Calculated properties

α-Al2O3, interstitial N, charge 0, spin 1/2, about C1 symmetry, nucleus: O with 4 Al at 1.86 to 1.99 Å, 2.52 Å from the atom with the most spin by PBEsol on HSE06 geometries → a_iso(¹⁷O) -4.21 MHz, electron–nuclear dipolar coupling constant T for ¹⁷O (A∥ = A_iso + 2T) -2.08 MHz, ¹⁷O NQCC 2.02 MHz, Voronoi atomic spin population ρ 0.012 electrons
anatase TiO2 in I41/amd, Al-on-Ti substitution, charge +1, spin 1, about Cs symmetry, nucleus: O with 3 Ti at 1.92 to 2.00 Å, 2.78 Å from the atom with the most spin, mean of 2 alike by DD-PBE0 on HSE06 geometries (remark: a lower, rearranged state exists) → a_iso(¹⁷O) -3.20 MHz, electron–nuclear dipolar coupling constant T for ¹⁷O (A∥ = A_iso + 2T) -3.16 MHz, ¹⁷O NQCC -1.10 MHz, Voronoi atomic spin population ρ 0.036 electrons
monoclinic ZrO2, Ti-on-Zr substitution, charge +2, spin 1, about C1 symmetry, nucleus: O with 3 Zr at 2.02 to 2.24 Å, 2.73 Å from the atom with the most spin by PBEsol on HSE06 geometries (remark: a lower, rearranged state exists) → a_iso(¹⁷O) -4.54 MHz, electron–nuclear dipolar coupling constant T for ¹⁷O (A∥ = A_iso + 2T) 4.38 MHz, ¹⁷O NQCC -0.85 MHz, Voronoi atomic spin population ρ 0.108 electrons
low quartz (SiO2), Sn-on-Si substitution, charge -1, spin 1/2, about C1 symmetry, nucleus: O with 1 Si at 1.57 Å and 1 Sn at 1.99 Å, 1.99 Å from the atom with the most spin by DD-PBE0 on HSE06 geometries (remark: a lower, rearranged state exists) → a_iso(¹⁷O) -40.4 MHz, electron–nuclear dipolar coupling constant T for ¹⁷O (A∥ = A_iso + 2T) -2.79 MHz, ¹⁷O NQCC -5.22 MHz, Voronoi atomic spin population ρ 0.019 electrons
InGaZnO4 in P2/m, vacancy of Ga next to a vacancy of O, Ga and Zn ordered in rows, charge 0, spin 1/2, on the O site with 2 Ga and 2 Zn at a mean 1.99 Å, about C1 symmetry, nucleus: O with 1 Ga at 1.88 Å and 1 Zn at 1.99 Å, with the most spin by DD-PBE0 on HSE06 geometries → a_iso(¹⁷O) -46.0 MHz, electron–nuclear dipolar coupling constant T for ¹⁷O (A∥ = A_iso + 2T) -124 MHz, ¹⁷O NQCC -13.5 MHz, Voronoi atomic spin population ρ 0.824 electrons
zircon-type HfSiO4, Al-on-Si substitution, charge +1, spin 1, about C2 symmetry, nucleus: O with 1 Si at 1.63 Å and 2 Hf at 2.11 to 2.32 Å, 2.75 Å from the atom with the most spin, mean of 2 alike by PBEsol on HSE06 geometries (remark: a lower, rearranged state exists; not a gapped ground state in this method) → a_iso(¹⁷O) -1.54 MHz, electron–nuclear dipolar coupling constant T for ¹⁷O (A∥ = A_iso + 2T) -2.64 MHz, ¹⁷O NQCC 2.50 MHz, Voronoi atomic spin population ρ 0.044 electrons
beta-Ga2O3, interstitial Ga, charge +2, spin 1/2, about Cs symmetry, nucleus: O with 4 Ga at 1.90 to 2.17 Å, 2.93 Å from the atom with the most spin by HSE06 hybrid DFT (remark: this charge is never the stable one) → a_iso(¹⁷O) -77.5 MHz, electron–nuclear dipolar coupling constant T for ¹⁷O (A∥ = A_iso + 2T) -9.91 MHz, ¹⁷O NQCC -2.68 MHz, asymmetry parameter η 0.56, Voronoi atomic spin population ρ 0.069 electrons, site-projected net spin of s character (PAW sphere) 0.009 electrons
wurtzite ZnO in P63mc, As on Zn's site, charge +2, spin 1/2, about C3v symmetry, nucleus: O with 1 As at 1.79 Å and 3 Zn at 2.16 Å, 1.79 Å from the atom with the most spin by r²SCAN on HSE06 geometries (remark: this charge is never the stable one; in a test radical the isotropic part was over 25% off the all-electron value) → a_iso(¹⁷O) -73.3 MHz, electron–nuclear dipolar coupling constant T for ¹⁷O (A∥ = A_iso + 2T) -9.88 MHz
α-quartz GeO2 in P3121, interstitial H, charge 0, spin 1/2, about C1 symmetry, nucleus: O with 2 Ge at 1.73 to 1.79 Å, 1.79 Å from the atom with the most spin by r²SCAN on HSE06 geometries (remark: this charge is never the stable one; in a test radical the isotropic part was over 25% off the all-electron value) → a_iso(¹⁷O) -119 MHz, electron–nuclear dipolar coupling constant T for ¹⁷O (A∥ = A_iso + 2T) -6.35 MHz
monoclinic HfO2 in P21/c, Co-on-Hf substitution, charge +2, spin 3/2, about C1 symmetry, nucleus: O with 3 Hf at 2.13 to 2.20 Å, 2.9 Å from the atom with the most spin by PBEsol on HSE06 geometries (remark: a lower, rearranged state exists; the ground state is unsure; another electronic state than HSE06's) → a_iso(¹⁷O) -7.75 MHz, electron–nuclear dipolar coupling constant T for ¹⁷O (A∥ = A_iso + 2T) -25.9 MHz, ¹⁷O NQCC -6.71 MHz, Voronoi atomic spin population ρ 0.513 electrons
cubic Y2O3, oxygen divacancy, charge -1, spin 1/2, about C2 symmetry, nucleus: O with 4 Y at 2.22 to 2.34 Å, 2.34 Å from the atom with the most spin, mean of 2 alike by HSE06 hybrid DFT → a_iso(¹⁷O) -6.17 MHz, electron–nuclear dipolar coupling constant T for ¹⁷O (A∥ = A_iso + 2T) -2.35 MHz, ¹⁷O NQCC -1.08 MHz, asymmetry parameter η 0.44, Voronoi atomic spin population ρ 0.052 electrons, site-projected net spin of s character (PAW sphere) 0.001 electrons
bixbyite In2O3, missing In atom, charge 0, spin 1/2, on the In site with 6 O at a mean 2.19 Å, about C2 symmetry, nucleus: O with 1 O at 1.31 Å and 1 In at 2.47 Å, with the most spin, mean of 2 alike by PBEsol on HSE06 geometries → a_iso(¹⁷O) -24.1 MHz, electron–nuclear dipolar coupling constant T for ¹⁷O (A∥ = A_iso + 2T) -75.1 MHz, Voronoi atomic spin population ρ 0.447 electrons
Si2N2O in Cmc21, N-on-O antisite defect adjacent to interstitial H, charge -1, spin 1/2, about Cs symmetry, nucleus: O with 2 Si at 1.62 Å, 3.44 Å from the atom with the most spin by HSE06 hybrid DFT (remark: this charge is never the stable one) → a_iso(¹⁷O) -28.1 MHz, electron–nuclear dipolar coupling constant T for ¹⁷O (A∥ = A_iso + 2T) -3.93 MHz, ¹⁷O NQCC -5.35 MHz, asymmetry parameter η 0.33, Voronoi atomic spin population ρ 0.068 electrons, site-projected net spin of s character (PAW sphere) 0.003 electrons
ordered Hf0.5Zr0.5O2 in Pc, C-on-O substitution adjacent to a missing O atom, polar orthorhombic phase, Hf and Zr in alternate (001) planes, charge +1, spin 1/2, on the O site with 2 Hf and 2 Zr at a mean 2.19 Å and the O site with 2 Hf and 2 Zr at a mean 2.19 Å, about C1 symmetry, nucleus: O with 2 Hf at 2.03 to 2.21 Å and 1 Zr at 2.11 Å, 2.53 Å from the atom with the most spin by r²SCAN on HSE06 geometries (remark: this charge is never the stable one; in a test radical the isotropic part was over 25% off the all-electron value) → a_iso(¹⁷O) -41.8 MHz, electron–nuclear dipolar coupling constant T for ¹⁷O (A∥ = A_iso + 2T) -12.2 MHz